* freestanding (111)-oriented Hf0.5Zr0.5O2 thin film 6 cation layers thick, cut from the ferroelectric orthorhombic Pca2_1 phase, polar axis c, Hf and Zr in alternate planes, with 1 × (OH⁻ added on the positive face and H⁺ added on the negative face), doped with 2 Y for Hf and 1 O vacancy per 45 Å² cell, dopants in the outermost cation layer at the polarization's positive face: LDA on r2SCAN+rVV10 geometries (remark: the same calculation in r2SCAN+rVV10 missed its lab check; includes a lasting rearrangement of the host; the doped film is only metastable with the dopants in the middle) segregation energy relative to the middle of the film (negative = favorable) -1.115 eV per Y